Calculated properties

N-doped Ge (Fd-3m, 8.1×10²⁰ cm⁻³, 1.85 at.% substitutional N), periodic array of neutral dopants, at the undoped r2SCAN lattice, no spin-orbit coupling, conduction band edge taken at L by LAK on r2SCAN geometries (remark: not checked against measurements; one dopant per cell can't show mixed charge states) -> number of free carriers per dopant in the host's bands 0.00
3C-SiC (F-43m) with Sn on 3.7% of the C sites (1.8×10²¹ cm⁻³), periodic array of neutral dopants, at the undoped r2SCAN lattice, no spin-orbit coupling by LAK on r2SCAN geometries (remark: not checked against measurements) -> number of free carriers per dopant in the host's bands 0.00
InGaZnO4 (R3m) doped with aluminum to 4.9×10²⁰ atoms/cm³ (4% of the indium sites), crystal with Ga and Zn in separate layers, periodic array of neutral dopants, at the undoped r2SCAN lattice, no spin-orbit coupling by DFT-r2SCAN (remark: not checked against measurements) -> number of free carriers per dopant in the host's bands 0.00
4H-SiC (P63mc) with N on 1.56% of the Si sites (7.6×10²⁰ cm⁻³), periodic array of neutral dopants, site beside 4 C (quasi-cubic), at the undoped r2SCAN lattice, site symmetry m, no spin-orbit coupling by LAK on r2SCAN geometries (remark: not checked against measurements; another form is close in energy, and other methods may prefer it; one dopant per cell can't show mixed charge states) -> number of free carriers per dopant in the host's bands 0.00
1.3×10²¹ cm⁻³ Ga-doped SiC (polytype 4H, P63mc, C-site dopant fraction 2.78%), periodic array of neutral dopants, site beside 4 Si (hexagonal), at the undoped r2SCAN lattice, site symmetry 3m, no spin-orbit coupling by LAK on r2SCAN geometries (remark: not checked against measurements; another form is close in energy, and other methods may prefer it; one dopant per cell can't show mixed charge states) -> number of free carriers per dopant in the host's bands 0.00
β-Ga2O3 (C2/m) with substitutional Lu_Ga at a concentration of 3.2×10²¹ cm⁻³ (8.33% of Ga sites), periodic array of neutral dopants, site beside 6 O, at the undoped r2SCAN lattice, no spin-orbit coupling by HSE06 on r2SCAN geometries (remark: not checked against measurements) -> number of free carriers per dopant in the host's bands 0.00, theoretical band gap of the undoped host 4.151 eV, theoretical gap between the doped cell's filled and empty bands (at the sampled k-points) 4.445 eV
InAs (F-43m) with Tl on 3.12% of the In sites (5.6×10²⁰ cm⁻³), periodic array of neutral dopants, at the undoped r2SCAN+rVV10 lattice, no spin-orbit coupling by HSE06 on r2SCAN geometries (remark: not checked against measurements) -> number of free carriers per dopant in the host's bands 0.00, theoretical band gap of the undoped host 0.381 eV, theoretical gap between the doped cell's filled and empty bands (at the sampled k-points) 0.329 eV
heavily doped InGaZnO4 (R3m) in which 3.1×10²¹ magnesium atoms per cm³ replace 25% of the zinc atoms, crystal with Ga and Zn in separate layers, periodic array of neutral dopants, at the undoped r2SCAN lattice, no spin-orbit coupling by DFT-r2SCAN (remark: not checked against measurements) -> number of free carriers per dopant in the host's bands 0.00